Relaxed structures from a DFT study of interstitial O near the interface of amorphous HfO2 on amorphous Al2O3

They can include metastable forms and reference structures, such as a clean host or a free molecule. Learned potentials proposed many of the starting structures, and made any amorphous part.

A periodic cell (Al52Hf40O159, charge -2), relaxed in r2SCAN:
251
Lattice="11 0 0 0 11 0 0 0 23.3476" pbc="T T T"
Al 7.797 5.737 0.006
Al 3.325 7.166 0.008
O 0.769 4.523 0.142
Hf 0.068 6.563 0.243
Hf 4.708 2.313 0.447
Hf 1.198 9.502 0.363
O 2.424 0.172 0.535
O 9.681 3.089 0.508
O 3.771 5.453 0.515
O 7.166 7.276 0.617
Hf 8.18 1.85 0.815
Hf 4.537 9.998 0.955
O 1.778 7.601 1.145
Hf 8.105 8.959 1.1
O 10.106 8.259 1.157
O 4.45 7.829 1.31
O 8.624 10.991 1.456
O 7.494 4.98 1.605
O 0.997 1.946 1.681
O 6.337 9.84 1.776
Hf 5.362 5.815 1.856
O 4.419 1.16 2.001
O 5.073 3.76 1.958
O 10.22 5.677 2.021
Hf 0.08 3.787 2.153
O 0.927 9.821 2.375
O 7.068 1.761 2.603
O 3.475 9.947 2.636
Hf 2.357 0.721 2.764
O 1.655 4.403 3.037
Hf 2.927 8.009 3.056
Hf 10.696 8.249 3.179
O 8.436 9.022 3.167
O 3.919 6.283 3.314
Hf 8.415 5.255 3.384
Hf 7.367 10.889 3.39
O 9.549 3.481 3.527
O 6.584 6.471 3.474
Hf 5.29 2.632 3.68
O 1.246 7.121 3.663
O 3.48 1.821 4.134
O 9.422 6.945 4.195
O 7.075 3.934 4.325
O 1.256 0.839 4.432
O 8.968 0.511 4.467
O 4.49 4.233 4.598
Hf 2.566 5.2 4.614
Hf 7.446 7.925 4.727
O 6.338 9.729 4.715
O 3.211 8.545 4.937
Hf 8.392 2.458 5.03
O 10.785 9.107 4.976
O 6.461 1.502 5.11
Hf 10.789 0.063 5.499
O 1.902 3.52 5.551
Hf 5.679 5.556 5.635
O 7.731 6.011 5.685
O 5.756 7.586 5.879
O 1.282 6.074 6.041
O 4.173 0.259 6.072
Hf 2.629 1.625 6.116
O 10.258 2.029 6.142
O 10.036 5.085 6.132
Hf 4.614 9.28 6.057
Hf 10.419 7.188 6.21
O 8.575 8.578 6.218
O 3.779 5.897 6.442
O 1.389 0.009 6.828
O 8.069 3.114 6.873
O 4.351 2.82 6.989
Hf 0.632 4.122 7.008
Hf 5.628 1.24 7.242
O 0.857 8.195 7.342
O 9.87 10.587 7.421
O 6.257 5.016 7.488
Hf 8.412 5.038 7.459
O 7.696 0.786 7.557
Hf 7.888 9.793 7.602
Hf 2.506 6.966 7.673
O 5.857 10.092 7.679
O 1.61 2.423 7.814
O 3.659 8.709 7.856
O 9.474 6.899 7.956
Hf 9.428 1.749 8.078
O 10.103 3.707 8.365
O 1.481 5.314 8.375
Hf 0.595 9.909 8.427
O 3.852 0.789 8.621
Hf 4.88 4.083 8.66
O 5.988 2.396 8.941
O 4.074 5.928 9.312
O 10.991 0.826 9.357
O 8.374 5.222 9.444
O 8.224 9.136 9.378
Hf 4.26 9.949 9.472
Hf 2.222 1.658 9.602
O 3.181 3.516 9.666
O 2.099 10.363 9.737
O 2.114 7.311 9.889
O 10.877 8.742 9.932
O 8.861 2.125 9.98
Hf 9.09 7.223 10.089
O 5.704 8.528 10.096
Hf 2.16 5.238 10.276
O 5.846 0.049 10.389
Hf 9.57 3.982 10.532
O 0.774 3.785 10.56
O 5.658 4.103 10.767
Hf 5.643 2 10.926
Hf 4.446 7.2 10.943
O 10.428 6.02 11.028
Hf 7.24 9.714 11.127
O 3.755 1.541 11.242
O 7.549 6.508 11.234
Hf 10.201 0.824 11.294
Hf 1.396 8.853 11.334
O 3.507 8.992 11.257
O 1.324 1.449 11.555
O 8.239 0.358 11.794
O 8.732 8.427 11.808
Al 6.627 5.079 11.897
O 3.029 5.944 12.003
O 8.257 4.229 12.05
O 10.998 10.168 12.142
O 10.205 2.627 12.154
Al 0.889 3.165 12.225
O 5.611 6.657 12.399
Al 2.763 1.204 12.713
O 6.468 2.057 12.754
Al 10.693 6.249 12.78
Al 7.47 7.422 12.824
O 1.034 7.458 12.848
O 6.638 9.154 12.963
O 0.607 4.747 13.113
O 2.113 10.502 13.27
Al 8.118 1.333 13.377
O 2.246 2.898 13.369
O 4.253 0.624 13.643
O 9.057 6.277 13.578
Al 2.663 6.617 13.628
O 9.788 0.698 13.771
O 6.586 4.688 13.772
Al 8.346 4.517 13.913
Al 0.341 10.691 13.903
O 3.474 8.189 14.033
Al 5.629 1.5 14.212
Al 3.556 10.017 14.274
O 8.616 2.804 14.356
O 7.018 0.435 14.57
O 4.28 5.807 14.553
Al 1.506 4.091 14.67
O 6.748 7.391 14.726
Al 6.803 9.648 14.665
O 0.854 1.227 14.912
Al 10.212 2.116 14.942
Al 4.877 7.481 14.953
Al 5.405 4.597 15.056
O 1.871 5.856 15.074
O 10.85 9.642 15.24
O 5.139 9.513 15.322
O 5.255 2.791 15.384
O 10.839 3.797 15.379
O 8.245 9.175 15.6
O 8.417 5.205 15.805
Al 8.216 7.279 15.831
O 3.071 10.847 15.79
Al 2.193 1.371 16.036
O 2.418 3.223 15.987
O 9.986 7.07 16.208
Al 9.33 10.416 16.329
O 9.683 1.214 16.374
Al 10.249 5.186 16.427
Al 0.052 8.445 16.51
O 4.302 7.338 16.658
Al 2.292 6.269 16.791
O 5.847 4.877 16.854
Al 4.356 10.31 16.978
Al 5.519 2.412 17.156
O 1.625 7.925 17.157
Al 7.623 4.673 17.316
O 5.302 0.737 17.374
O 7.258 2.856 17.388
O 0.738 5.506 17.356
O 7.366 7.181 17.459
Al 8.522 1.654 17.576
O 10.331 9.684 17.643
O 8.009 10.983 17.6
O 2.486 1.574 17.75
Al 2.536 3.413 17.774
Al 5.619 7.628 17.767
O 3.192 5.194 17.912
O 9.613 4.389 17.954
O 5.52 9.339 18.027
O 2.967 10.081 18.195
O 4.415 3.182 18.415
Al 4.91 5 18.427
Al 2.126 8.668 18.679
Al 6.856 10.276 18.68
O 1.181 3.55 18.963
Al 0.165 5.047 19.018
O 9.15 2.061 19.145
O 7.624 5.145 19.057
Al 2.703 0.519 19.234
O 5.335 6.6 19.151
Al 8.009 7.004 19.239
Al 10.697 10.381 19.229
O 9.726 6.915 19.503
O 7.653 8.894 19.497
O 0.87 0.635 19.552
Al 8.826 3.858 19.578
O 0.694 9 19.679
O 3.07 7.929 19.939
O 1.119 6.262 19.96
O 6.716 0.447 20.093
Al 1.018 2.304 20.201
O 2.77 1.995 20.291
O 5.37 4.459 20.268
Al 3.996 3.224 20.367
O 9.467 10.796 20.399
Al 8.277 1.295 20.533
Al 0.011 7.568 20.452
O 3.801 10.656 20.528
O 10.269 4.247 20.551
Al 2.7 6.317 20.762
O 7.844 3.062 20.856
Al 5.745 6.112 20.966
O 7.277 7.006 20.98
O 2.996 4.539 21.11
Al 3.997 8.902 21.135
Al 7.267 8.742 21.208
Al 5.296 0.334 21.251
O 5.087 2.265 21.407
Al 6.396 3.515 21.644
O 5.678 9.393 21.552
O 4.343 6.979 21.705
O 0.493 2.422 21.91
Al 9.553 10.648 22.146
O 0.075 8.092 22.164
O 8.487 1.034 22.308
Al 10.387 3.885 22.35
O 6.417 5.125 22.411
O 1.958 6.357 22.411
O 8.409 9.323 22.435
O 9.457 5.551 22.73
O 3.132 8.98 22.771
Al 2.52 4.575 22.887
O 0.089 10.965 22.901
O 5.18 0.423 23.027
O 2.838 2.812 23.229
Al 1.358 1.561 23.291
O 6.637 2.746 23.297

A periodic cell (Al52Hf40O159), relaxed in r2SCAN:
251
Lattice="11 0 0 0 11 0 0 0 23.3476" pbc="T T T"
Al 3.32 7.168 0.012
O 0.766 4.52 0.149
Hf 0.062 6.559 0.251
Hf 1.208 9.505 0.323
Hf 4.705 2.305 0.445
O 2.435 0.175 0.524
O 9.678 3.088 0.51
O 3.77 5.459 0.523
O 7.123 7.259 0.629
Hf 8.178 1.853 0.807
Hf 4.523 9.998 0.965
O 10.054 8.228 1.148
Hf 8.07 8.945 1.08
O 1.764 7.617 1.151
O 4.435 7.837 1.317
O 8.606 10.99 1.47
O 7.489 4.968 1.569
O 0.995 1.942 1.666
Hf 5.367 5.829 1.842
O 6.323 9.834 1.786
O 4.415 1.158 2.01
O 5.073 3.768 1.957
O 10.194 5.638 2.008
Hf 0.082 3.769 2.15
O 0.89 9.866 2.334
O 7.064 1.777 2.615
Hf 2.35 0.73 2.744
O 3.449 9.943 2.654
O 1.659 4.417 3.025
Hf 2.896 8.006 3.055
Hf 10.663 8.354 3.142
O 8.443 9.038 3.159
Hf 8.44 5.262 3.303
O 3.909 6.289 3.307
Hf 7.392 10.902 3.354
O 9.55 3.482 3.529
O 6.61 6.46 3.478
Hf 5.284 2.641 3.664
O 1.175 7.189 3.651
O 3.468 1.847 4.122
O 9.408 6.958 4.173
O 7.098 3.989 4.343
O 1.234 0.887 4.407
O 8.953 0.576 4.484
O 4.506 4.234 4.612
Hf 2.594 5.182 4.59
Hf 7.439 7.935 4.715
O 6.347 9.761 4.694
O 3.175 8.519 4.958
O 10.761 9.18 4.957
Hf 8.375 2.527 5.056
O 6.439 1.581 5.158
Hf 10.758 0.129 5.459
O 1.887 3.533 5.55
Hf 5.696 5.559 5.656
O 7.721 6.087 5.801
O 5.731 7.598 5.83
O 1.264 6.083 5.981
Hf 4.625 9.305 5.98
O 4.168 0.282 6.051
Hf 2.625 1.657 6.083
Hf 10.448 7.186 6.08
O 10.273 2.105 6.179
O 10.01 5.088 6.151
O 8.576 8.627 6.189
O 3.784 5.905 6.414
O 1.414 0.053 6.786
O 8.081 3.178 6.923
O 4.316 2.814 7.013
Hf 0.611 4.119 6.991
Hf 5.634 1.235 7.187
O 0.843 8.239 7.279
O 9.89 10.646 7.403
O 7.709 0.822 7.504
O 6.234 4.994 7.536
Hf 8.388 5.113 7.508
Hf 2.497 7.02 7.548
Hf 7.91 9.834 7.563
O 5.875 10.104 7.648
O 1.595 2.433 7.821
O 3.675 8.738 7.775
O 9.538 6.947 7.871
Hf 9.408 1.798 8.076
O 1.583 5.307 8.293
Hf 0.653 9.977 8.324
O 10.064 3.789 8.439
O 3.853 0.753 8.641
Hf 4.85 4.012 8.664
O 5.975 2.34 8.941
O 8.324 9.182 9.35
O 10.997 0.861 9.356
O 4.17 5.863 9.377
Hf 4.24 9.889 9.413
Hf 2.23 1.639 9.587
O 8.395 5.48 9.561
O 3.123 3.507 9.699
O 2.263 7.393 9.703
O 2.109 10.331 9.75
Hf 9.425 7.377 9.861
O 10.877 8.881 9.874
O 8.783 2.152 9.986
O 5.752 8.447 10.022
Hf 2.154 5.295 10.213
O 5.834 10.922 10.399
Hf 9.51 3.971 10.532
O 0.307 6.522 10.525
O 0.683 3.949 10.629
O 5.61 3.952 10.825
Hf 5.63 1.863 10.895
Hf 4.552 7.117 10.898
Hf 7.224 9.601 11.07
O 3.736 1.497 11.232
O 3.565 8.913 11.235
Hf 10.236 0.785 11.287
Hf 1.453 8.777 11.273
O 10.192 6.007 11.367
O 8.335 7.878 11.507
O 1.296 1.5 11.555
O 8.277 0.229 11.77
O 3.087 6.048 11.981
O 10.14 2.647 12.095
O 8.231 4.439 12.113
Al 6.492 4.717 12.101
O 6.121 6.462 12.059
O 0.037 10.093 12.12
Al 0.833 3.216 12.24
Al 2.753 1.234 12.717
O 6.525 2.061 12.707
Al 7.44 7.337 12.989
O 1.047 7.479 12.955
O 6.777 9.09 13.002
Al 10.705 6.307 13.086
O 0.547 4.76 13.227
Al 8.166 1.299 13.333
O 2.143 10.535 13.271
O 2.216 2.929 13.367
O 4.295 0.653 13.618
Al 2.693 6.644 13.649
O 9.859 0.706 13.697
O 8.978 6.391 13.7
O 6.533 4.537 13.896
Al 0.378 10.658 13.903
Al 8.318 4.498 14.027
O 3.526 8.213 14.015
Al 5.666 1.537 14.2
O 8.654 2.779 14.319
Al 3.593 10.049 14.264
O 7.05 0.451 14.542
O 4.334 5.845 14.465
Al 1.512 4.08 14.719
O 6.703 7.29 14.747
Al 6.824 9.688 14.679
O 0.872 1.2 14.942
Al 10.238 2.087 14.956
Al 4.867 7.515 15.019
O 1.927 5.846 15.101
Al 5.321 4.578 15.157
O 10.838 9.61 15.226
O 5.172 9.499 15.319
O 5.223 2.749 15.434
O 10.848 3.759 15.439
O 8.235 9.133 15.595
O 8.418 5.15 15.82
Al 8.22 7.24 15.831
O 3.127 10.864 15.787
O 2.446 3.216 16.005
Al 2.215 1.364 16.056
O 10.002 7.03 16.19
O 9.649 1.174 16.345
Al 9.312 10.378 16.357
Al 10.258 5.148 16.481
Al 0.055 8.423 16.515
O 4.28 7.3 16.681
Al 2.298 6.261 16.837
O 5.826 4.877 16.89
Al 4.349 10.298 17.016
Al 5.515 2.361 17.207
O 1.626 7.916 17.166
O 7.251 2.841 17.388
Al 7.609 4.664 17.35
O 0.745 5.494 17.382
O 5.35 0.681 17.459
O 7.369 7.129 17.453
Al 8.514 1.632 17.576
O 10.329 9.654 17.644
O 8.002 10.955 17.597
O 2.507 1.561 17.764
Al 2.544 3.397 17.803
Al 5.62 7.587 17.787
O 3.197 5.173 17.943
O 9.599 4.385 17.979
O 5.499 9.294 18.016
O 2.948 10.075 18.195
O 4.416 3.154 18.438
Al 4.909 4.97 18.482
Al 2.118 8.66 18.693
Al 6.806 10.285 18.666
O 1.172 3.532 18.968
O 9.143 2.043 19.142
Al 0.167 5.034 19.052
O 7.61 5.127 19.086
O 5.341 6.581 19.174
Al 10.689 10.366 19.234
Al 2.692 0.506 19.256
Al 8.001 6.993 19.259
O 0.856 0.627 19.544
O 9.718 6.916 19.512
O 7.611 8.879 19.476
Al 8.82 3.839 19.596
O 0.69 8.993 19.689
O 3.072 7.915 19.937
O 1.111 6.258 19.978
O 6.707 0.434 20.1
Al 0.999 2.29 20.207
O 2.751 1.98 20.311
O 5.351 4.445 20.285
Al 3.974 3.208 20.404
O 9.452 10.772 20.396
Al 8.269 1.275 20.536
Al 0.002 7.565 20.466
O 3.798 10.644 20.527
O 10.264 4.237 20.559
Al 2.694 6.312 20.776
O 7.835 3.04 20.86
Al 5.741 6.106 20.984
O 7.277 7.005 21.004
O 2.981 4.535 21.122
Al 3.997 8.889 21.135
Al 7.256 8.748 21.194
Al 5.291 0.32 21.262
O 5.076 2.251 21.424
Al 6.389 3.501 21.646
O 5.671 9.388 21.559
O 4.336 6.976 21.714
O 0.485 2.42 21.914
Al 9.553 10.635 22.143
O 0.082 8.104 22.175
O 8.489 1.021 22.312
Al 10.388 3.883 22.357
O 6.408 5.113 22.407
O 1.951 6.358 22.425
O 8.395 9.317 22.433
O 9.457 5.559 22.721
O 3.128 8.979 22.767
Al 2.516 4.576 22.901
O 0.092 10.967 22.885
O 5.183 0.412 23.039
O 2.838 2.813 23.233
Al 1.362 1.561 23.278
O 6.632 2.741 23.3
Al 7.79 5.745 23.322

A periodic cell (Al52Hf40O159), relaxed in r2SCAN:
251
Lattice="11 0 0 0 11 0 0 0 23.3476" pbc="T T T"
Al 3.32 7.166 0.015
O 0.766 4.519 0.15
Hf 0.063 6.559 0.244
Hf 1.206 9.507 0.341
Hf 4.704 2.297 0.445
O 2.43 0.174 0.534
O 9.68 3.084 0.512
O 3.767 5.456 0.526
O 7.141 7.26 0.621
Hf 8.18 1.848 0.807
Hf 4.529 9.993 0.968
O 10.079 8.243 1.145
Hf 8.084 8.944 1.081
O 1.764 7.613 1.157
O 4.439 7.832 1.319
O 8.614 10.989 1.464
O 7.491 4.972 1.59
O 0.997 1.943 1.682
Hf 5.368 5.817 1.843
O 6.334 9.831 1.778
O 4.417 1.155 2.013
O 5.072 3.759 1.955
O 10.199 5.652 2.014
Hf 0.08 3.777 2.155
O 0.9 9.862 2.353
O 7.072 1.769 2.615
O 3.455 9.941 2.651
Hf 2.353 0.725 2.761
O 1.655 4.412 3.038
Hf 2.912 8.002 3.059
Hf 10.681 8.326 3.145
O 8.457 9.035 3.155
Hf 8.436 5.266 3.34
O 3.918 6.284 3.313
Hf 7.398 10.896 3.356
O 9.553 3.49 3.543
O 6.596 6.464 3.481
Hf 5.286 2.633 3.666
O 1.201 7.168 3.672
O 3.475 1.833 4.137
O 9.431 6.966 4.181
O 7.088 3.969 4.337
O 1.256 0.857 4.446
O 8.966 0.554 4.487
O 4.504 4.231 4.603
Hf 2.597 5.182 4.598
Hf 7.454 7.943 4.714
O 6.33 9.754 4.674
O 3.204 8.525 4.953
O 10.8 9.149 4.973
Hf 8.386 2.506 5.054
O 6.448 1.563 5.153
Hf 10.768 0.1 5.488
O 1.901 3.529 5.566
Hf 5.712 5.565 5.615
O 7.748 6.057 5.727
O 5.766 7.601 5.862
O 1.31 6.085 6.025
Hf 4.639 9.298 5.997
O 4.168 0.274 6.075
Hf 2.624 1.639 6.108
Hf 10.502 7.203 6.096
O 10.279 2.08 6.178
O 10.05 5.116 6.159
O 8.572 8.674 6.165
O 3.81 5.902 6.42
O 1.413 0.02 6.836
O 8.101 3.184 6.906
O 4.333 2.821 6.99
Hf 0.64 4.139 7.009
Hf 5.648 1.247 7.18
O 0.887 8.206 7.348
O 9.905 10.626 7.422
O 7.732 0.828 7.494
O 6.268 5.017 7.493
Hf 8.405 5.124 7.484
Hf 2.567 6.985 7.621
Hf 7.919 9.843 7.574
O 5.882 10.128 7.662
O 1.583 2.431 7.835
O 9.48 7.003 7.829
O 3.692 8.733 7.811
Hf 9.429 1.802 8.082
O 1.597 5.314 8.343
O 10.076 3.795 8.415
Hf 0.646 9.949 8.378
Hf 4.881 4.037 8.614
O 3.845 0.805 8.663
O 6.003 2.361 8.916
O 4.144 5.899 9.286
O 10.983 0.832 9.387
O 8.38 9.252 9.373
Hf 4.259 9.948 9.412
O 8.376 5.481 9.534
Hf 2.192 1.694 9.634
O 3.195 3.513 9.667
Hf 9.402 7.383 9.838
O 2.114 10.357 9.766
O 2.33 7.369 9.905
O 8.841 2.199 9.995
O 5.772 8.469 9.996
O 10.978 8.719 9.954
O 0.036 6.016 10.143
Hf 2.189 5.244 10.262
O 5.841 10.962 10.397
Hf 9.578 4.043 10.501
O 0.838 3.731 10.582
O 5.607 3.987 10.782
Hf 4.505 7.164 10.842
Hf 5.588 1.907 10.871
Hf 7.218 9.617 11.069
Hf 10.186 0.84 11.308
O 3.704 1.512 11.255
O 10.183 6.046 11.345
O 3.646 9.004 11.265
Hf 1.535 8.923 11.368
O 8.317 7.886 11.488
O 1.271 1.421 11.626
O 8.238 0.272 11.772
O 3.193 5.947 11.996
O 6.102 6.496 12.029
O 10.157 2.704 12.118
O 8.212 4.415 12.06
Al 6.488 4.757 12.054
O 10.971 10.111 12.126
Al 0.87 3.164 12.251
Al 2.739 1.198 12.738
O 6.456 2.062 12.699
O 1.117 7.448 12.845
Al 10.771 6.303 13.037
Al 7.436 7.34 12.964
O 6.789 9.104 13.003
O 0.64 4.769 13.14
O 2.121 10.436 13.223
Al 8.109 1.32 13.333
O 2.244 2.901 13.382
O 4.245 0.625 13.649
O 9.036 6.354 13.628
Al 2.764 6.585 13.629
O 9.813 0.724 13.693
O 6.542 4.572 13.856
Al 0.331 10.661 13.882
Al 8.327 4.513 13.966
O 3.539 8.181 14.001
Al 5.616 1.534 14.195
O 8.617 2.792 14.31
Al 3.574 10.003 14.264
O 7.012 0.466 14.542
O 4.345 5.845 14.493
Al 1.526 4.071 14.696
O 6.725 7.286 14.734
Al 6.817 9.703 14.675
O 0.862 1.188 14.894
Al 10.211 2.1 14.922
Al 4.884 7.517 15.025
Al 5.358 4.586 15.138
O 1.925 5.842 15.075
O 10.82 9.612 15.213
O 5.166 9.488 15.314
O 5.209 2.776 15.406
O 10.834 3.786 15.361
O 8.222 9.15 15.602
O 8.41 5.173 15.798
O 3.067 10.803 15.781
Al 8.206 7.259 15.853
Al 2.19 1.335 16.046
O 2.411 3.193 16.001
O 9.99 7.046 16.183
O 9.65 1.19 16.331
Al 9.31 10.391 16.349
Al 10.241 5.153 16.447
Al 0.049 8.433 16.51
O 4.294 7.325 16.687
Al 2.276 6.25 16.819
O 5.837 4.877 16.881
Al 4.338 10.291 17.004
Al 5.503 2.378 17.176
O 1.619 7.911 17.156
Al 7.621 4.65 17.332
O 5.304 0.704 17.368
O 7.243 2.836 17.369
O 0.725 5.488 17.357
O 7.362 7.152 17.465
Al 8.511 1.639 17.566
O 10.333 9.671 17.635
O 8.002 10.962 17.595
O 2.489 1.543 17.753
Al 2.537 3.382 17.793
Al 5.617 7.608 17.804
O 9.585 4.363 17.943
O 3.191 5.168 17.911
O 5.514 9.32 18.03
O 2.953 10.065 18.201
O 4.409 3.157 18.424
Al 4.904 4.975 18.462
Al 2.117 8.65 18.688
Al 6.851 10.257 18.687
O 1.166 3.533 18.957
Al 0.159 5.038 19.036
O 9.137 2.043 19.134
O 7.615 5.123 19.068
O 5.329 6.58 19.174
Al 10.692 10.367 19.233
Al 2.692 0.501 19.254
Al 8.011 6.975 19.257
O 9.733 6.877 19.492
O 7.649 8.866 19.491
O 0.858 0.624 19.554
Al 8.819 3.835 19.586
O 0.681 8.982 19.675
O 3.069 7.917 19.942
O 1.123 6.252 19.962
O 6.709 0.431 20.089
Al 1.002 2.294 20.205
O 2.755 1.986 20.295
O 5.358 4.441 20.277
Al 3.981 3.209 20.394
O 9.453 10.777 20.392
Al 8.27 1.278 20.533
O 10.265 4.231 20.547
Al 0.006 7.551 20.455
O 3.794 10.645 20.532
Al 2.698 6.31 20.777
O 7.838 3.042 20.858
Al 5.738 6.099 20.984
O 7.279 6.988 20.994
O 2.988 4.533 21.121
Al 3.994 8.891 21.138
Al 7.263 8.728 21.205
Al 5.293 0.317 21.257
O 5.079 2.247 21.418
O 5.677 9.382 21.543
Al 6.391 3.498 21.647
O 4.338 6.973 21.716
O 0.488 2.42 21.915
Al 9.553 10.635 22.14
O 0.073 8.087 22.162
O 8.487 1.02 22.309
Al 10.387 3.879 22.354
O 6.407 5.109 22.414
O 1.952 6.356 22.423
O 8.402 9.313 22.432
O 9.457 5.547 22.721
O 3.129 8.977 22.773
Al 2.517 4.572 22.9
O 0.09 10.962 22.889
O 5.18 0.406 23.035
O 2.838 2.809 23.233
Al 1.36 1.563 23.289
O 6.631 2.736 23.3
Al 7.794 5.731 23.336
